Q: What does hybrid DFT (HSE06) give for a neutral tin-on-sulfur antisite (Sn_S) (site 5 of 8) in PtSnTi2S8 (space group #156) (36 atoms per supercell)?
A: The calculated gap between filled and empty levels is 0.000 eV.

Q: What does LAK give for mercury incorporated on the silver sublattice (Hg_Ag) in stannite silver zinc tin sulfide (1/8 substitution) (remark: doubtful: it includes the strain energy of another functional's geometry)?
A: The substitution energy is 1.6 eV.

Task: estimate the PET-OMAD-S (machine-learned potential) result for In6P2As3Sb (space group #25).
Answer: elastic Debye temperature 234.9 K

Q: What does DFT (r2SCAN) give for a neutral O vacancy in TlCoB2O6 (space group R-3) (30-atom cell)?
A: The mean outward shift of the defect site's first shell of neighbours is 0.744 Å and the largest shift of a host atom is 0.887 Å.

Task: estimate the DFT-PBEsol result for Pb substituting for Sc in thortveitite (Sc2Si2O7) (space group C2/m) (1 in 6).
Answer: net spin moment of the cell 0.999 μB and largest spin moment on one atom 0.256 μB

Task: estimate the hybrid DFT (HSE06) result for strontium incorporated on the barium sublattice (Sr_Ba) in Sn3CuPd4Ba2 (space group #115) (1/8 substitution).
Answer: density of states within about 0.4 eV of the Fermi level 0.468 states/eV per atom

Task: estimate the SOGGA result for tin incorporated on the indium sublattice (Sn_In) in In2PtCa8 (space group #2) (1/6 substitution) (remark: doubtful: it includes the strain energy of another functional's geometry).
Answer: substitution energy -0.8 eV

Q: What does GW (G0W0@r²SCAN) give for a neutral vacancy on the oxygen sublattice (V_O) (next to 4 Ca and 2 Sr) in CaSrO2 (space group #123) (32 atoms per supercell) (remark: doubtful)?
A: The calculated widest gap near the Fermi level is 2.461 eV.

Task: estimate the DFT (r2SCAN) result for AlPd3Sc2 (space group #164).
Answer: density of states within about 0.4 eV of the Fermi level 0.527 states/eV per atom

Task: estimate the DFT-PBEsol result for a (001)-oriented surface of AlTi2O5 (space group #63) (4.8 Å thick film).
Answer: work function 3.5 eV

Task: estimate the DFT-PBEsol result for Ni2CuIn2 (space group P-3m1).
Answer: formation energy -0.1 eV/atom

Q: What does DFT (LDA) give for Al3Ga3SbP2As3 (space group #8)?
A: The energy of mixing from GaAlPAs and GaAlSbAs in the R3m structure is 0.260 meV/atom.

Q: What does AM05 give for Na6CrFeSi2C2O14 (space group Pm) (remark: not the ground state; doubtful: the gap is so narrow that the bands may be crossed or inverted)?
A: The calculated band gap is 0.1 eV.

Q: What does hybrid DFT (HSE06) give for a (11-20)-oriented surface of ZnAuLaAs2 (space group #156) (4.3 Å thick film)?
A: The ionization energy is 4.3 eV.

Q: What does AM05 give for Cu6AlLi (space group #123)?
A: The density of states within about 0.4 eV of the Fermi level is 0.291 states/eV per atom.

Q: What does DFT-PBEsol give for Ga3B5In4P8As4 (space group #5)?
A: The energy of mixing from Ga2InP2As and B2InP2As in the Pmm2 structure is 34.61 meV/atom.

Q: What does DFT-PBEsol give for a (10-11)-oriented surface of SrO (strontia) (space group #194) (11.9 Å thick film)?
A: The ionization energy is 4.5 eV.

Q: What does DFT-PBEsol give for Al8PtIrFe6 (space group #139)?
A: The net magnetic moment is 0.2 μB/atom.

Q: What does PET-OMAD-S (machine-learned potential) give for Cd substituting for Au in LaYAuSi3 (space group Fmmm) (1 in 4)?
A: The substitution energy is 1.6 eV.

Q: What does DFT (LDA) give for Bi substituting for Hg in HgZn2S3 (space group P21) (1 in 4) (remark: doubtful: it includes the strain energy of another functional's geometry)?
A: The substitution energy is 1.3 eV.

Task: estimate the DFT (r2SCAN) result for Mn substituting for In (site 2 of 2) in InSb-IV (space group Cmcm) (1 in 12) (remark: doubtful: the cells may differ in a second way, such as a distortion that only some of them made, so their differences needn't come from the stated change).
Answer: substitution energy 0.3 eV

Q: What does r²SCAN+D3(BJ)+SOC give for Cs2AgAuCl2Br4 (space group I4/mmm)?
A: The mean electron effective mass is 0.49 m_e.

Q: What does mBEEF give for AlScGe (space group #63)?
A: The density of states within about 0.2 eV of the Fermi level is 0.294 states/eV per atom.

Task: estimate the DFT-PBEsol result for a (0001)-oriented surface of Zn4Au3Rh2 (space group #164) (8.2 Å thick film).
Answer: surface energy 1.3 J/m2

Q: What does hybrid DFT (HSE06) give for the (11-20) surface of Mg2YPd4Al (space group R-3m) (6.8 Å film)?
A: The calculated band gap is 0.0 eV.

Task: estimate the DFT-PBEsol result for Ni substituting for Co (site 1 of 3) in UCo3 (space group C2/m) (1 in 27).
Answer: substitution energy 0.0 eV

Q: What does DFT (r2SCAN) give for a (110)-oriented surface of Al4Cu3Co (space group #123) (6.2 Å thick film)?
A: The density of states within about 0.2 eV of the Fermi level is 0.255 states/eV per atom, the spin polarisation near the Fermi level is -3.21 % and the largest spin moment on one atom is 1.234 μB.

Task: estimate the DFT-PBEsol result for a neutral vacancy on the copper sublattice (V_Cu) (site 2 of 4) in Zn2Cu9Ge (space group #123) (48 atoms per supercell).
Answer: density of states within about 0.4 eV of the Fermi level 0.298 states/eV per atom

Task: estimate the vdW-DF-cx result for mercury incorporated on the zinc sublattice (Hg_Zn) in ZnCu2Sc3 (space group #123) (1/4 substitution) (remark: doubtful: it includes the strain energy of another functional's geometry).
Answer: substitution energy -0.6 eV

Q: What does DFT (r2SCAN) give for Rh3Mn2Ge (space group #65)?
A: The net magnetic moment is 1.6 μB/atom.

Task: estimate the hybrid DFT (HSE06) result for a (110)-oriented surface of In4AuTi5 (space group #123) (8.3 Å thick film).
Answer: calculated band gap 0.0 eV

Q: What does DFT-PBEsol give for the (010) surface of SrMnZrN3 (space group P21/m) (9.9 Å film) (remark: doubtful)?
A: The surface energy is 1.5 J/m2.